Simulation summary

At the r2SCAN+rVV10//rev-vdW-DF2 level, the formation of CH* and OH* from CHOH* on iridium (111) precovered with CH$_{3}$C at an areal density of 5.8 × 10¹⁴ cm⁻² (periodic surface cell of 1.03 square nanometres) (remark: not checked against measurements) shows a reaction energy for separately adsorbed reactants and products of -0.34 eV.

According to rev-vdW-DF2//r2SCAN+rVV10, the etch step *RhF3 + *F → RhF4(g) (the Rh is an adatom, and takes F from the terrace) on Rh(111) with 1.0 F per nm² on its terrace (0.99 nm² cell) (remark: not checked against measurements; its electronic state is in doubt; r2SCAN+rVV10's magnetism here may be an artefact; the initial surface has a lower form; the open-shell product is less sure) has a reaction energy with the separated products as the final state of 3.62 eV.

According to r2SCAN+rVV10//rev-vdW-DF2, the elementary step NH$_{2}$* → NH* + H* on NH-precovered Ru(10$\bar{1}$5) (8.9 NH/nm²) (periodic surface cell of 1.35 square nanometres) (remark: not checked against measurements; the layer rearranges into a higher form than its reference, and a lower one may exist) has a reaction energy for separately adsorbed reactants and products of 0.42 eV.

At the rev-vdW-DF2//r2SCAN+rVV10 level, the reaction Mg-O-H* + ZnEt2 → Mg-O-ZnEt* + C2H6 (next cycle's ligand exchange; following O-H* + MgCp2 → O-Mg(C5H5)* + CpH and then O-Mg(C5H5)* + H2O → O-Mg(OH)* + CpH; the grafted Mg is bonded to two O and one OH of the surface) on α-cristobalite SiO2(101) with 4.9 single silanols per nm² (1.63 nm² cell) (remark: not checked against measurements; other bonds change too; the starting surface has a lower form) shows an overall reaction energy ΔE (isolated reactants → isolated products) of -2.07 eV, an energy change on going from infinitely separated reactants to surface-bound products, before any desorb of -2.17 eV and a ΔE for desorption of the volatile product of 0.10 eV.

According to rev-vdW-DF2//r2SCAN+rVV10, the reaction WF5* → WF4* + F* (further dissociation; following WF6 → WF5* + F*; the grafted W is bonded to one Ge of the surface) on bare Ge(100)-p(2×2), buckled-dimer reconstruction (1.28 nm² simulation cell) (remark: not checked against measurements) has a Δ$_{r}$E of 0.12 eV and a reaction energy into the product at the optimal site identified of 0.23 eV.

According to rev-vdW-DF2, the reaction Al(dmap)Cl* → Al(dmap)* + Cl* on Al-terminated Ni2Al3(10-11) (dmap: 1-dimethylamino-2-propoxide) (remark: this method puts whole depositions too far uphill) has a reaction energy for separately adsorbed reactants and products of 0.02 eV.

At the rev-vdW-DF2 level, the reaction Mo(cyclo[C(CH2)CHCHCHCHCH])(PhMe)* → Mo(PhMe)* + cyclo[C(CH2)CHCHCHCHCH]* on Mo(110) precovered with 9.1 O per nm² (periodic surface cell of 1.75 square nanometres) (remark: this method puts whole depositions too far uphill) shows a reaction energy for separately adsorbed reactants and products of -0.86 eV.

According to HSE06-D3(BJ)//r2SCAN+rVV10, the etch step (*Si)2(*SiH)CH + F2(g) → (*Si)(*SiH)CHF + *SiF (F2 breaking the C-Si back bond; C in place of the reacting Si atom) on dimerized Si(100)-(2×1) with one terminal Si-H bond per dimer atom (lateral cell size: 1.18 nm²) (remark: not checked against measurements) has an energy change on forming the product from the separated reactants of -4.80 eV and a ΔE$_{r}$ for the best of the sites examined (separated reactants to product) of -5.02 eV.

At the rev-vdW-DF2 level, the reaction CH2C(O)CHCC* → CH2CCHCC* + O* on Al-terminated NiAl(100) (remark: not checked against measurements) shows a reaction energy for separately adsorbed reactants and products of -0.19 eV.

According to RPBE//rev-vdW-DF2, the reaction Al(C2H5)2(Cp)* → Al(C2H5)2* + (Cp)* on Al/Cu-terminated θ-CuAl2(101) (remark: this method puts whole depositions too far uphill) has a reaction energy for separately adsorbed reactants and products of -0.18 eV.